Within r²SCAN, interstitial O in amorphous InGaZnO4 of low density (5.24 g/cm³) (at a site where it rests at charge 0 as a peroxide ion, with O bonded to In at 2.14 Å, In at 2.15 Å, and O bonded to Zn at 2.04 Å, In at 2.28 Å, Fermi level at the conduction band minimum, against ½O2) (remark: a learned potential made the glass; not checked against measurements, and a related check on crystals missed; one site in one model) is found to have a formation energy in charge state 0 of 0.75 eV.